| Formula | Space group | Case | measured | Method | Remark | Mean electron effective mass [m_e] |
|---|---|---|---|---|---|---|
| InGaS2 | - | sheet | - | LDA | - | 0.21 |
| MgZnHf2O6 | R3 | -1.6% biaxial strain in the (0001) plane | - | PBEsol | doubtful | 1.54 |
| AlScO3 | P3m1 | - | - | PBE | - | 0.46 |
| rock-salt CaO | Fm-3m | - | CaO (phase not stated): electron mass 0.5 m_e (700 K, Hall mobility) | r²SCAN | - | 0.57 |
| CsLiCrO4 (cesium lithium chromate) | F-43m, cubic | -1.5% biaxial strain in the (111) plane | - | PBE | - | 3.55 |
| AlInO3 | P63/mmc, hexagonal | - | - | PBEsol | - | 0.27 |
| orthorhombic chromium vanadate | Cmcm, orthorhombic | -1.5% uniaxial strain along [001], other dimensions held | - | PBE | doubtful | 2.00 |
| Mg2HgTe3 | Imm2 | - | - | PBE | - | 0.12 |
| Ge2SSe | P21/m | -2.4% uniaxial strain along [100] | - | PBE | - | 0.24 |
| Sn2ScTaO6 | P4/mmm, tetragonal | - | - | PBE | - | 0.24 |
| ordered Na0.5Li0.5S | P63/mmc, hexagonal | +1.5% biaxial strain in the (0001) plane | - | r²SCAN | - | 0.46 |
| α-quartz silica | - | -0.5% biaxial strain in the (0001) plane | SiO2 (amorphous): electron mass 0.5 m_e (film, tunnelling effective mass, thermally grown thin oxide, Fowler-Nordheim tunnelling) | LDA | - | 0.49 |
| Y2ScAlO6 | P4/mmm | on the lattice of Bi2ScAlO6 | - | PBEsol | - | 0.50 |
| SiC | P63mc | - | SiC (phase not stated): electron mass 0.6 m_e | PBE | - | 0.42 |
| Ti2N2O | Cmc21, orthorhombic | +1.5% biaxial strain in the (010) plane, other dimensions held | - | AM05 | doubtful: the k-points may have missed a band edge, or a crossing of bands | 0.98 |
| La4N2O3 | Pnnm, orthorhombic | - | - | PBE | - | 0.71 |